Calculated properties

[GGA-PBEsol] TiZrSc6 (#25): E_f = 0.04 eV atom⁻¹
[PET-MAD-S 1.6 (machine-learned potential)] BiZnCsBr6 (#163) (remark: without LO-TO splitting): highest phonon wavenumber at q = 0 (without LO–TO splitting) = 186 1/cm